Computed values

According to PBEsol, a random distribution of aluminum vacancies in hexagonal Zr4Al3 (space group No. 191) (defect-to-lattice-site ratio 6.2:100, corresponding to 14% of the aluminum positions) has a shortest Al–Al distance of 2.64 Å, a smallest separation between any aluminum atom and its nearest zirconium neighbour of 2.94 Å and a shortest Zr–Zr distance of 2.52 Å.